crystal  space group  method  IP [eV]
tetragonal SrCu2GeS4(001) surface  I-42m, no. 121  r²SCAN  5.3
orthorhombic Cs2TiS3(111) surface  Cmcm, no. 63  r²SCAN+rVV10  4.6